Al3GaIn2Se6, two-dimensional crystal by PBE+D3(BJ) (remark: doubtful: it includes the strain energy of another functional's geometry) -> alloy formation energy referenced to the corresponding In5GaSe6 and Al5GaSe6 sheets -10.57 meV/atom